With r2SCAN+rVV10, we obtain for WSbOF9 (space group P4/n) a volume of 13.2 A^3/atom.
With r2SCAN+rVV10, we obtain for Hg5CuCsAs4Te4Se8 (space group I-4, #82) a volume of 30.0 A^3/atom.
Calculations on Cu2MoO4 (space group C2/c) with r2SCAN yield a volume of 16.5 A^3/atom.
With r2SCAN, we obtain for Al3BC (space group P63cm, #185) a volume of 12.1 A^3/atom.